Computed values

Q: What does ωB97X-D3(BJ) give for gaseous TiCl3(Me-amd)⁺ (doublet, cation of: trichloro(N,N'-dimethylacetamidinato)titanium)?
A: The shortest distance from the central titanium atom to a ligand chlorine atom is 2.143 Å, the maximum Ti–Cl distance (central atom to ligand) is 2.164 Å, the shortest distance from the central titanium atom to a ligand nitrogen atom is 2.151 Å, the maximum Ti–N distance (central atom to ligand) is 2.180 Å, the smallest Cl–Ti–Cl bond angle is 106 deg and the largest angle subtended at Ti by two Cl atoms is 113 deg.